DFT results

SnS monolayer (SnS structure type), at +1% biaxial strain, uniform polarization reversal at fixed lattice, s is the path length over all atoms by r2SCAN+rVV10 (remark: not checked against measurements) → energy change from the start of the path to s = 0.13 Å 19.8 meV per 4-atom cell, energy change from the start of the path to s = 0.33 Å 87.8 meV per 4-atom cell, energy change from the start of the path to s = 0.5 Å 111.3 meV per 4-atom cell, energy change from the start of the path to s = 0.71 Å 90.8 meV per 4-atom cell, energy change from the start of the path to s = 0.86 Å 81.9 meV per 4-atom cell